Calculated properties

AuKICl (No. 160) was studied in SevenNet-0 (machine-learned potential) (remark: without LO-TO splitting), where its highest-frequency Γ mode without LO–TO splitting equals 301 1/cm.

CuPtWTi (No. 47) was studied in MACE-MPA-0 (machine-learned potential) (remark: doubtful: it relaxed to a cell whose proportions differ from the given one's by over 8%; without LO-TO splitting), where its highest-frequency Γ mode without LO–TO splitting equals 242 1/cm.

L12 Cu₃Ag (No. 221) was studied in DFT-r2SCAN (remark: without LO-TO splitting), where its highest-frequency Γ mode without LO–TO splitting equals 225 1/cm.

MgYNO (Pmc21) was studied in DFT-HSE06 (remark: without LO-TO splitting), where its highest-frequency Γ mode without LO–TO splitting equals 543 1/cm.

Au₈MnTiSc₂ (No. 139) was studied in DFT-r2SCAN (remark: without LO-TO splitting), where its highest-frequency Γ mode without LO–TO splitting equals 249 1/cm.

Within DFT-r2SCAN, NbNi5 (F-43m) (at 6 GPa) (remark: without LO-TO splitting) is found to have a highest-frequency Γ mode without LO–TO splitting of 474 1/cm.

Within PET-MAD-S 1.6 (machine-learned potential), Sr2AlTaO6 (I4/m) (remark: without LO-TO splitting) is found to have a highest-frequency Γ mode without LO–TO splitting of 862 1/cm.

Co2RuSi2 (I4/mmm) (+1% biaxial strain in the (001) plane) was studied in DFT-PBEsol (remark: without LO-TO splitting), where its highest-frequency Γ mode without LO–TO splitting equals 533 1/cm.

ZnMg₅O₆ (No. 123) (at 3 GPa) was studied in DFT-PBEsol (remark: without LO-TO splitting), where its highest-frequency Γ mode without LO–TO splitting equals 660 1/cm.

InScYN₃ (No. 44) was studied in PET-OMat-S+D3(BJ) (machine-learned potential) (remark: without LO-TO splitting), where its highest-frequency Γ mode without LO–TO splitting equals 538 1/cm.

Within DFT-r2SCAN, Sc6In2O (Fm-3m) (remark: without LO-TO splitting) is found to have a highest-frequency Γ mode without LO–TO splitting of 399 1/cm.

AgAlSe2 (P3m1) was studied in PBE0 (remark: without LO-TO splitting), where its highest-frequency Γ mode without LO–TO splitting equals 368 1/cm.

Within DFT-PBEsol, AuCoPd₂ (No. 123) (remark: without LO-TO splitting) is found to have a highest-frequency Γ mode without LO–TO splitting of 245 1/cm.

Within DFT-r2SCAN, CuPd₃Fe₂ (No. 123) (remark: without LO-TO splitting) is found to have a highest-frequency Γ mode without LO–TO splitting of 249 1/cm.

Pt₂TiZrSi₂ (No. 115) (-4.5% biaxial strain in the (001) plane) was studied in PET-OMAD-S (machine-learned potential) (remark: without LO-TO splitting), where its highest-frequency Γ mode without LO–TO splitting equals 376 1/cm.

Within DFT-PBEsol, AgMoHf₂ (No. 123) (remark: without LO-TO splitting) is found to have a highest-frequency Γ mode without LO–TO splitting of 200 1/cm.

Within SevenNet-l3i5+D3(BJ) (machine-learned potential), LiSeO3F (C2/m) (on the lattice of LiSO3F) (remark: without LO-TO splitting) is found to have a highest-frequency Γ mode without LO–TO splitting of 976 1/cm.

GaPO₂S₂ (No. 1) was studied in DFT-PBEsol (remark: without LO-TO splitting), where its highest-frequency Γ mode without LO–TO splitting equals 992 1/cm.

Ni₂Ti (No. 63) (+2% uniaxial strain along [010]) was studied in DFT-HSE06 (remark: without LO-TO splitting), where its highest-frequency Γ mode without LO–TO splitting equals 292 1/cm.

Sc3GaN4 (I4/mmm) (at 5 GPa) was studied in DFT-PBEsol (remark: without LO-TO splitting), where its highest-frequency Γ mode without LO–TO splitting equals 575 1/cm.

Within HSE06+D3(BJ), NbWS₄ (No. 187) (remark: without LO-TO splitting) is found to have a highest-frequency Γ mode without LO–TO splitting of 452 1/cm.

CaOCl (No. 12) was studied in MACE-MPA-0+D3(BJ) (machine-learned potential) (remark: without LO-TO splitting), where its highest-frequency Γ mode without LO–TO splitting equals 939 1/cm.

SnZnSb₂ (No. 122) was studied in DFT-r2SCAN (remark: without LO-TO splitting), where its highest-frequency Γ mode without LO–TO splitting equals 200 1/cm.

SrHfPt (P4/nmm) was studied in HSE12s (remark: without LO-TO splitting), where its highest-frequency Γ mode without LO–TO splitting equals 160 1/cm.

Within CHGNet 0.3.0 (machine-learned potential), SnMg₃S₄ (No. 123) (remark: without LO-TO splitting) is found to have a highest-frequency Γ mode without LO–TO splitting of 275 1/cm.

Within DFT-r2SCAN, Al₅P₂AsSb₂ (No. 160) (-3% biaxial strain in the (0001) plane) (remark: without LO-TO splitting) is found to have a highest-frequency Γ mode without LO–TO splitting of 459 1/cm.

Within DFT-PBEsol, Pb₄Se₃S (No. 8) (on the lattice of Sn4Se3S) (remark: without LO-TO splitting) is found to have a highest-frequency Γ mode without LO–TO splitting of 270 1/cm.

Within DFT-HSE06, ZnAgTi₂ (No. 139) (remark: without LO-TO splitting) is found to have a highest-frequency Γ mode without LO–TO splitting of 271 1/cm.

Within DFT-r2SCAN, BeBaSi (No. 62) (remark: without LO-TO splitting) is found to have a highest-frequency Γ mode without LO–TO splitting of 545 1/cm.

Within DFT-PBEsol, LuLi₂O₆I (No. 148) (at 8 GPa) (remark: without LO-TO splitting) is found to have a highest-frequency Γ mode without LO–TO splitting of 775 1/cm.

Within DFT-r2SCAN, Tl₂ZnCl₂ (No. 139) (on the lattice of HgTl2Cl2) (remark: without LO-TO splitting) is found to have a highest-frequency Γ mode without LO–TO splitting of 142 1/cm.

Within PET-MAD-S 1.6+D3(BJ) (machine-learned potential), HfMgF₆ (No. 225) (remark: without LO-TO splitting) is found to have a highest-frequency Γ mode without LO–TO splitting of 656 1/cm.